Calculated properties

At the OFR2 level, Mn3VCr3Ru (space group Pmmm) (remark: doubtful: the cell and its end members may not have kept one structure) shows a ΔE_mix vs. Pmmm V₄Cr₃Ru and Pmmm Mn₄Cr₃Ru of -3.805 meV per atom.
At the SevenNet-l3i5 (machine-learned potential) level, Mn2V2Cr3Ru (space group Pmmm) (remark: doubtful: the cell and its end members may not have kept one structure) shows a ΔE_mix vs. Pmmm V₄Cr₃Ru and Pmmm Mn₄Cr₃Ru of 6.611 meV per atom.